First-principles data

BLYP+D3(BJ) predicts that Rb₂NaP (P6₃/mmc, #194) has an E_f of -0.53 eV atom⁻¹.

LDA gives CaY₂Au₂AgIn₃ (Cm, #8) (remark: doubtful: it includes the strain energy of another functional's geometry) an E_f of -0.70 eV atom⁻¹.

PBEsol gives Fe₂Co (Cmcm, #63) an E_f of -0.01 eV atom⁻¹.

PBEsol gives Y₂TeS (R3m, #160) an E_f of -1.82 eV atom⁻¹.

PET-OMat-S (machine-learned potential) gives Hf2Ir2Co2SnAl (P-4m2) an E_f of -0.65 eV atom⁻¹.

PET-MAD-S 1.6 (machine-learned potential) predicts that BeMg₃S₄ (P4̄3m, #215) has an E_f of -1.52 eV atom⁻¹.

SevenNet-l3i5 (machine-learned potential) gives Ba₂IrAuCd₄ (Amm2, #38) an E_f of -0.35 eV atom⁻¹.

AM05 predicts that Ag₄Zn₂TiGeSe₈ (C2, #5) (remark: doubtful: it includes the strain energy of another functional's geometry) has an E_f of -0.36 eV atom⁻¹.

optB88-vdW gives Hf₂RePt (P4/mmm, #123) an E_f of -0.82 eV atom⁻¹.

r²SCAN gives TaAg5 (P-62m) an E_f of 0.30 eV atom⁻¹.

N12 predicts that FeSn₄ (P4/mcc, #124) has an E_f of -0.16 eV atom⁻¹.

optPBE-vdW gives Ga₄Al₂As₃Bi₃ (P3m1, #156) an E_f of -0.13 eV atom⁻¹.

PBEsol gives SnCdSe₂ (P4/mmm, #123) an E_f of -0.45 eV atom⁻¹.

mBEEF gives SrZrSb2 (R-3m) an E_f of -0.89 eV atom⁻¹.

HSE06 gives Ba₂CuO₂F (R3̄m, #166) an E_f of -2.47 eV atom⁻¹.

r²SCAN gives Li₂AgTaSeS₃ (Cm, #8) (50% unlike-species pairs, Cm ordering) (remark: doubtful: it includes the strain energy of another functional's geometry) an E_f of -0.86 eV atom⁻¹.

MACE-MPA-0 (machine-learned potential) gives FePt₆Au (I4/mmm, #139) an E_f of -0.05 eV atom⁻¹.

HSE06 predicts that K₂InBr₄Cl (I4mm, #107) has an E_f of -1.49 eV atom⁻¹.

r²SCAN predicts that In₄HgS₃ (P2/c, #13) has an E_f of -0.43 eV atom⁻¹.

HSE06 predicts that HfNb₃Co₈Al₄ (Pm3̄m, #221) (remark: doubtful: it includes the strain energy of another functional's geometry) has an E_f of -0.56 eV atom⁻¹.

PBEsol gives Cu₂ZnVS₄ (I4̄, #82) an E_f of -0.58 eV atom⁻¹.

PBEsol predicts that Nb10Pb7 (P-31m) has an E_f of 0.26 eV atom⁻¹.

r²SCAN predicts that YLu₂NbO₇ (Cmcm, #63) has an E_f of -3.65 eV atom⁻¹.

PBEsol+D3 gives RbBaCl₃ (R3̄, #148) (remark: doubtful: it includes the strain energy of another functional's geometry) an E_f of -2.56 eV atom⁻¹.

SevenNet-l3i5 (machine-learned potential) predicts that WRu₂Co (Pmm2, #25) has an E_f of 0.01 eV atom⁻¹.

SevenNet-l3i5 (machine-learned potential) predicts that Mg₂AgO₆Br (R3, #146) has an E_f of -0.83 eV atom⁻¹.

HSE06 predicts that CoAu7 (Fm-3m) (remark: not the ground state) has an E_f of -0.02 eV atom⁻¹.

PBEsol gives GaAlBSb3 (Cm) (P1 order with 57% unlike pairs) an E_f of 0.16 eV atom⁻¹.

r²SCAN gives AuIn₈ (I4/mmm, #139) an E_f of -0.02 eV atom⁻¹.

PBEsol predicts that SrPdSb (P63/mmc) has an E_f of -0.88 eV atom⁻¹.

PBEsol gives ScInGaNiO₆ (R3, #146) an E_f of -1.90 eV atom⁻¹.

TM gives WCo₂ (Fd3̄m, #227) (remark: doubtful) an E_f of 0.02 eV atom⁻¹.